| Crystal | Symmetry | Case | Method | Remark | Surface energy [J m⁻²] |
|---|---|---|---|---|---|
| ThAg2 | P6/mmm | (10-11) surface, 10.3 Å film | r2SCAN+D3(BJ) | - | 1.4 |
| orthorhombic WP2(0 1 0) slab | - | film thickness 16.7 Å | SevenNet-l3i5 (machine-learned potential) | - | 0.8 |
| TiPtSi2(0 1 0) slab | Pmc21 | film thickness 6.6 Å | optB86b-vdW | doubtful: it includes the strain energy of another functional's geometry | 1.8 |
| SiGeO4(0 1 0) slab | Cmmm | film thickness 15.5 Å | PET-OMAD-S (machine-learned potential) | - | 1.1 |
| FeTi2S4(0 0 1) slab | C2/m | film thickness 15.0 Å | r²SCAN | doubtful: it includes the strain energy of another functional's geometry | 1.8 |
| MnP-type NiSi(0 0 1) slab | - | film thickness 11.2 Å | revPBE | doubtful: it includes the strain energy of another functional's geometry | 1.7 |
| HfSiO4 | Cmmm | (010) surface, 9.8 Å film | LDA | doubtful: it includes the strain energy of another functional's geometry | 1.8 |
| MgGeN2(10-10) slab | R-3m | film thickness 4.3 Å | PET-OMat-S (machine-learned potential) | - | 2.1 |
| rock-salt TiN | Fm-3m | (001) surface, 6.3 Å film | PBE | doubtful: it includes the strain energy of another functional's geometry | 1.3 |
| B2NP(11-20) slab | R3m | film thickness 7.3 Å | PBE | - | 0.5 |
| LiBiO3 | R-3c | (11-20) surface, 8.1 Å film | PBEsol | - | 1.2 |
| AlGa2N3(10-10) slab | P-3m1 | film thickness 10.3 Å | r²SCAN | doubtful: it includes the strain energy of another functional's geometry | 3.4 |
| NaScSi2O6 | C2/c | (001) surface, 7.7 Å film | PBEsol | - | 1.4 |
| ScAlN2(11-20) slab | P3m1 | film thickness 10.0 Å | revPBE | doubtful: it includes the strain energy of another functional's geometry | 1.3 |
| TiP(11-20) slab | P63/mmc | film thickness 5.2 Å | PBEsol | - | 1.9 |
| Al3Ag(1 1 1) slab | Pm-3m | film thickness 9.4 Å | EAM (force field) | - | 1.0 |